DFT results

HSE06 run on Na3LiSr2O4 in Cm (remark: doubtful: it includes the strain energy of another functional's geometry) finished: excess enthalpy over a mechanical mixture of P-3m1 Na2SrO2 and P-3m1 Li2SrO2 = 21.89 meV/atom